Q: What does r²SCAN give for an O atom (bonded to 1 In, 1 Ga and 2 Zn; to 1 In, 1 Ga and 1 Zn without the defect; 3.08 Å from the defect) at an O vacancy holding two H (charge 0; as two H on metals; the missing O was bonded to 1 Ga and 2 Zn; nearest metals Zn at 1.5 Å, Zn at 2.7 Å, Zn at 2.8 Å, Zn at 3.5 Å and Ga at 3.5 Å) in amorphous InGaZnO4 (a-InGaZnO4) (remark: such values missed their lab check; a learned potential made the glass; the structure isn't a minimum in HSE06; includes a lasting rearrangement of the glass; the sign means little, as η is near 1)?
A: The ¹⁷O quadrupole coupling C_Q (eQV_zz/h) is 2.99 MHz and the ηQ is 0.93.